DFT results

Compound	Symmetry	Method	min. optical phonon freq. at Γ (imag. as negative) [cm^-1]
InIr₈	I4/mmm	PBEsol	105.4
Ge11C	C2	PBEsol	47.69
Zn₂AgAu₂Ca	P-3m1	PBEsol	59.55
Mo₄Nb	I4/m	PET-OMat-S (machine-learned potential)	158.6
ordered Mg₀.₆Hg₀.₄Se	I-4m2	PET-OMAD-S (machine-learned potential)	16.92
ordered W₀.₆₂₅Mo₀.₃₇₅	R32	PBEsol	108.0
Ga₃Co₄Hf₂	C2/m	PBEsol	71.53
NiRu₂Hf₃	P4/mmm	SevenNet-0 (machine-learned potential)	48.51